RPBE//rev-vdW-DF2 gives OH* dissociation to H* and O* on the Ru(10-11) surface an activation barrier from the adsorbed reactant of 0.74 eV.
optB88-vdW//rev-vdW-DF2 gives the dissociation of adsorbed BHOH into adsorbed BOH and H on Mo(110) (remark: the same calculation in rev-vdW-DF2 missed its lab check) an activation barrier from the adsorbed reactant of 0.16 eV.